At the ωB97M-V/SMD//B3LYP-D4 with no outer waters level, aqueous [Ru(C2H3N3)(H2O)5]³⁺ (octahedral, doublet, ligand bound by 1 ring N, protonated at ring N; ligand, in any protonation state: 1,2,4-triazole) shows a highest occupied MO energy of -10.368 eV, a LUMO energy (may be a diffuse state) of -1.787 eV, a solvation energy from a continuum solvent model of -1799.4 kJ mol⁻¹ and an electric dipole moment with respect to the center of mass of 4.36 D.

According to r²SCAN+rVV10, the reaction Hf(HCOO)4* → Hf vacancy + Hf(HCOO)4(g) at a top Hf atom (originally bonded to already come out onto the surface, 6.3 Å from its site, and has 6 F) on fluorine-terminated m-HfO2(-111) with a F surface density of 18.3 nm⁻² (reconstructed surface, 1.31 nm² cell) (remark: not checked against measurements; the surface has many rebuilt forms, and lower ones may exist; the surface is metastable, as it has a lower form) has an E_des of the etch product of 4.51 eV.

According to ωB97X-D3(BJ), gaseous GaMe(NiPr2)⁻ (singlet, anion of: (diisopropylamido)(methyl)gallium) has a Ga–C interatomic distance (central atom to ligand) of 2.096 Å, a gallium–nitrogen distance of 1.969 Å and a C–Ga–N valence angle of 99 °.

At the transition-state theory on r²SCAN+rVV10 level, one H2O molecule in amorphous silicon oxycarbide with 9% C and no H (modelled as Si42C10O64) (at one cell's bottleneck, centred 2.4 Å from the nearest atom of the undisturbed glass, closest contact H to O 1.98 Å) (remark: not checked against measurements; the glass is a bond-switching model; for the intact gas, which may also react with the glass; the gas only turns or shifts at the saddle; the top is approximate, as no saddle converged; uncertain by an order of magnitude or more; a real film may be far more permeable) shows a log_10 of the 200 °C dilute-gas permeability through that cell, expressed in mol s⁻¹ m⁻¹ Pa⁻¹ of -14.4, a log_10 of the 400 °C dilute-gas permeability through that cell, expressed in mol s⁻¹ m⁻¹ Pa⁻¹ of -14.5 and a log_10 of the 900 °C dilute-gas permeability through that cell, expressed in mol s⁻¹ m⁻¹ Pa⁻¹ of -14.3.

At the HSE06-D3(BJ)//r²SCAN+rVV10 level, the etch step (*Si)GeBr3 → *SiBr + GeBr2(g) (GeBr2 leaving) on Si(111), with one H on each top Si atom (1.15 nm² cell) (remark: not checked against measurements) shows an E_rxn to the adsorbed product state of 0.47 eV.

According to harmonic transition-state theory on optB88-vdW//rev-vdW-DF2, HCN(ads) → CH(ads) + N(ads) on HfN(100) (Hf/N termination) (remark: the same calculation in rev-vdW-DF2 missed its lab check on barriers; the program warned about an electronic state; a much lower path may exist) has a decadic logarithm of the forward rate coefficient in s⁻¹ at 200 °C of -14.3, a decadic logarithm of the forward rate coefficient in s⁻¹ at 300 °C of -9.6, a decadic logarithm of the forward rate coefficient in s⁻¹ at 400 °C of -6.3, a log10 of the reverse rate coefficient in s⁻¹ per surface site at 300 °C, for unit coverages of the reacting species of 7.1 and a log10 of the reaction probability per incident gas molecule at 300 °C of -9.6.

At the LAK on r²SCAN geometries level, an O atom (bonded to 3 In and 1 Zn; to 2 In and 2 Zn without the defect; 2.92 Å from the defect) at an O vacancy holding one H (charge -1; as H on metal; the missing O was bonded to 2 In, 1 Ga and 1 Zn; nearest metals In at 1.6 Å, In at 2.0 Å, Zn at 2.2 Å, Ga at 3.3 Å and Ga at 3.4 Å) in am-InGaZnO4 (remark: such values missed their lab check; a learned potential made the glass; metals trap two of the electrons, and in HSE06 such forms are almost never as stable as charge +1) shows a ¹⁷O quadrupolar coupling constant C_Q of -2.24 MHz.

According to r²SCAN-D4//ωB97X-D3(BJ), gaseous TaCl2I (name: dichloroiodotantalum) (remark: not checked against measurements; a ground state's spin is unsure; probably a little low, as the bonds to iodine come out too short) has a vertical electron affinity (VEA) of 1.33 eV.

According to ωB97X-D3(BJ), the gas-phase reaction Si(CH3)2(N(CH3)2)2 + Si(OH)2(OSiH3)2 → Si(CH3)2(N(CH3)2)(OSi(OH)(OSiH3)2) + HN(CH3)2 (second reactant: a molecular model of a geminal silanol; surface modeled: silica) has a molar activation entropy from infinitely separated reactants along the singlet reaction path at 1 bar and 298 K of -238.1 J/(mol K) and a ZPE contribution to ΔH‡ relative to the separated reactants on the singlet surface of 16.8 kJ mol⁻¹.

At the B3LYP-D4/C-PCM with no outer waters level, Fe(C3H3NS)(H2O)5³⁺ (aq) (octahedral, sextet, ligand bound by 1 ring N; ligand, in any protonation state: thiazole) shows a Fe–N_ring bond distance of 2.071 Å, a d_min(Fe–OH2) of 2.041 Å and a Fe–H2O bond length (max) of 2.069 Å.

According to r²SCAN+rVV10, Ge-doped rocksalt Al0.75Sc0.25N with Ge on 6.25% of cation sites and charge-compensating cation vacancies on 2.08% (zero stress, one Al32Sc12Ge3N48 special quasirandom structure (SQS)) (remark: not checked against measurements) has a lattice parameter a of 4.178 Å.

According to HSE06-D3(BJ)//r²SCAN+rVV10, tricarbonyl(cycloheptatriene)molybdenum adsorbed on amorphous Ta2O5 with 4.7 OH per nm² (1.27 nm² cell) (remark: not checked against measurements; one patch of a glass that a learned potential made; the slab has a lower form) has an adsorption energy for molecular (undissociated) adsorption, negative if favorable of -1.62 eV.

At the PBE0-D3(BJ)//ωB97X-D3(BJ) level, the gas-phase dissociative ionization e⁻ + GeMe3(NCO) → GeMe3⁺ + NCO + 2 e⁻ (remark: not checked against measurements) shows a thermodynamic energy threshold E_thr at 0 K of 10.74 eV.

According to rev-vdW-DF2, boron adatom on the silicon-terminated NbSi2(10-12) surface has a closest B(ads)–Si(surf) contact of 1.98 Å and a closest B(ads)–Nb(surf) contact of 2.44 Å.

According to rev-vdW-DF2, Ge substituting for one Al atom in the top layer of Al/Co-terminated CoAl(110) (remark: this method missed its lab check on pure metals) has a substitution energy of Ge for Al relative to bulk Ge and bulk Al of -0.08 eV and a segregation energy E_seg with respect to the same type of site at a depth of 4.1 Å (negative if this site is favoured) of -0.90 eV.

At the r²SCAN+rVV10 level, the etch step (*N)SiF3 + COF2(g) → *N(COF) + SiF4(g) (COF2 breaking the last Si-N back bond; once the site has reacted with 2 HF) on amorphous Si3N4 surface with 4.3 F/nm² and 4.3 NH/nm² (Si site with initial Si-F bond lengths of 1.57, 1.58 and 1.58 Å and Si-N of 1.67 Å, cleavage of the 1.67 Å bond, 1.16 nm² surface cell) (remark: one patch of a glass that a learned potential made; one site of one small amorphous model; the surface is metastable, as it has a lower form) shows a slab HOMO energy vs. vacuum before the reaction step of -6.19 eV, a slab LUMO energy vs. vacuum before the reaction step of -1.97 eV, a change in outward dipole moment per cell from the initial surface to the transition state of -0.25 e Å and a Hirshfeld (stockholder) charge of the reacting nitrogen atom in the activated complex of -0.27 e.

At the PBEsol (partly with r²SCAN force constants) + T-matrix and Boltzmann transport level, Zn on B's site in BN (F-43m) (charge +1, 2 unpaired electrons, no free-carrier scattering, 1e20 defects/cm³) (remark: the same calculation in r2SCAN missed its lab check on dopants that give free carriers; the defect's scattering is probably a little low; leaves out scattering by the defect's spin or reorientation; rough, as its spin state depends on the k-points) shows a lattice thermal conductivity at 300 K with a boundary scattering length of 20 nm of 55.7 W/(m·K), a lattice thermal conductivity at 300 K with a boundary scattering length of 100 nm of 128 W/(m·K) and a lattice thermal conductivity at 300 K with a boundary scattering length of 1000 nm of 208 W/(m·K).

According to RPBE + Boltzmann transport with electron-phonon scattering, Cu3Au-type Cu3Pt (remark: the same calculation in r2SCAN missed its lab check on Hall coefficients for a constant mean free path) has an ordinary RH (295 K, B → 0) of -0.254 ×10⁻¹⁰ m³/C and a lattice-scattering-limited Hall mobility at 295 K of 7.1 cm²/(V s).

According to LAK on r²SCAN geometries, a Ga atom (bonded to 4 O; 2.82 Å from the defect) at interstitial H (charge -1; as a hydroxyl; nearest metals Ga at 2.4 Å, In at 2.6 Å, In at 2.7 Å, Ga at 2.8 Å and Ga at 2.9 Å) in amorphous indium-gallium oxide (1:1 In:Ga) (remark: such values missed their lab check; a learned potential made the glass; the structure isn't a minimum in HSE06; metals trap two of the electrons, and in HSE06 such forms are almost never as stable as charge +1; includes a lasting rearrangement of the glass) has a ⁷¹Ga quadrupolar coupling constant C_Q of 12.2 MHz.

At the transition-state theory on ωB97M-V//r²SCAN+rVV10 level, the reaction O-H* + Hf(MeCp)2Me(OMe) → O-Hf(MeCp)2Me* + MeOH (Hf(MeCp)2Me(OMe) = methoxo(methyl)bis(methylcyclopentadienyl)hafnium) at a full inhibitor layer of butylphosphonic acid (bound by BuPO3H2 + OH* → PC4H10O3* + H2O; 3.3 per nm²) on amorphous HfO2 surface with an OH density of 6.7 nm⁻² (cell footprint 1.19 nm², gas pressure set to 10 Pa) (remark: not checked against measurements; a spectator ligand has slipped on or left its metal; no saddle was found; one patch of a glass that a learned potential made; the products lie above the transition state; with estimated vibrations) shows a log10 of the net rate per site in s⁻¹ at 150 °C, for this reaction in the absence of competing ones of -28.6, a log10 of the net rate per site in s⁻¹ at 250 °C, for this reaction in the absence of competing ones of -23.5 and a log10 of the net rate per site in s⁻¹ at 350 °C, for this reaction in the absence of competing ones of -20.1.

According to r²SCAN, an O atom (bonded to 2 In, 1 Ga and 1 Zn; 2.80 Å from the defect) at an O vacancy (charge 0; the missing O was bonded to 2 In and 1 Zn; nearest metals In at 1.4 Å, In at 2.1 Å, Zn at 2.2 Å, In at 3.2 Å and Zn at 3.3 Å) in a-InGaZnO (In:Ga:Zn = 5:1:3) (remark: such values missed their lab check; a learned potential made the glass) has a ¹⁷O quadrupolar coupling constant C_Q of -1.80 MHz and an asymmetry ηQ of the quadrupole coupling tensor of 0.22.

At the transition-state theory with Eckart tunneling on CCSD(T)//ωB97X-D3(BJ) level, gas-phase abstraction from ZrCl4 by CH3 to form ZrCl3 and CH3Cl (remark: not checked against measurements; its basis overbinds saddles with such heavy atoms, so the barrier is probably too low) shows a log10 of the high-pressure-limit rate constant (cm³ molecule⁻¹ s⁻¹) at 100 °C of -27.0, a log10 of the high-pressure-limit rate constant (cm³ molecule⁻¹ s⁻¹) at 200 °C of -23.6, a log10 of the high-pressure-limit rate constant (cm³ molecule⁻¹ s⁻¹) at 300 °C of -21.6 and a log10 of the high-pressure-limit rate constant (cm³ molecule⁻¹ s⁻¹) at 400 °C of -20.2.

At the LC-ωPBE-D3(BJ)/SMD//B3LYP-D4 level, the aqueous cleavage of the Si-Cl bond of Si(OSiH3)(OH)2-Cl (a cluster model of SiO2 with leftover Cl) by water (helped by HF) (3 further explicit waters, etchant at 1 mol/L, associative path) (remark: this method missed its lab check; the change with temperature is unreliable) shows a log10 of the Eyring rate constant per bond (s⁻¹) at 80 °C and 1 M etchant of 3.7.

According to a mean-field microkinetic model on RPBE//rev-vdW-DF2 (worse than guessing on published processes), the three-pulse thermal ALD process for Al3Ta with TaI5 first, AlCl3 second and H2 third on Al-terminated Al3Ta(110) (doses: 10 Pa for 2 s then 100 Pa for 10 s then 100 Pa for 10 s, with 5 s purges) (remark: this model missed its lab check; growth from the precursor alone may be false; saturation is unsure, as dense layers rebuild the surface; no growth of Al3Ta; that may be false, as this functional puts deposition too far uphill; not yet steady) has a net growth per cycle of aluminum at a deposition temperature of 100 °C of -0.059 atoms/nm² and a net growth per cycle of tantalum at a deposition temperature of 100 °C of 0.033 atoms/nm².